Simulation summary

At the PBEsol level, the (0 0 1) surface plane of BaPt<sub>4</sub>Si<sub>4</sub> (space group I4/m) (4.6 Å film) shows a work function of 4.83 eV.